First-principles data

[r2SCAN+rVV10] alpha-cristobalite SiO₂(101) with mixed OSiMe3/OH termination (2.4 and 2.4 groups/nm², respectively), band of the umbrella of CH3 bonded to Si (3 modes per cell) at the reacting site before the step O-H* + HfCl4 → O-HfCl3* + HCl, simulation cell of 1.6 nm² (remark: such values missed their lab check in r2SCAN+rVV10; one of several forms of this termination): intensity-weighted mean harmonic frequency = 1268 cm^-1, harmonic freq. (deuterated, H → D) = 1007 cm^-1
[rev-vdW-DF2] H-saturated Si(100)-2×1 (two H per dimer, one on each Si), band of the symmetric C-H stretch of CH3 bonded to N (2 modes per cell) at the reacting site after the step Si-H* + Mo(NtBu)2(NMe2)2 → Si-Mo(NtBu)2(NMe2)* + HNMe2, simulation cell of 1.2 nm² (remark: the product may have lower forms): intensity-weighted mean harmonic frequency = 2876 cm^-1
[r2SCAN+rVV10] amorphous InGaZnO₄ surface with 6.9 OH groups per nm², loss peak (mostly the O-H stretch of OH bonded to Ga) in the infrared difference spectrum (after less before, reacting groups only, field normal to the surface, 20 cm-1 line width) of the step O-H* + TiCl4 → O-TiCl3* + HCl, simulation cell of 1.2 nm² (remark: such values missed their lab check in r2SCAN+rVV10; one small patch, and a learned potential made the glass; the product may have lower forms): band position (harmonic approximation) = 3814 cm^-1
[DFT (PBEsol)] bare Ru(0001), band of the Co-C stretch of CH bonded to two C and Co (mixed with the skeletal bend at CH bonded to two C and Co; one mode per cell) at the reacting site after the step CoCp(CO)2 → Co(C5H5)(CO)* + CO*, 1.0 nm² cell (remark: such values missed their lab check in r2SCAN+rVV10; the product may have lower forms): band position (harmonic approximation) = 361 cm^-1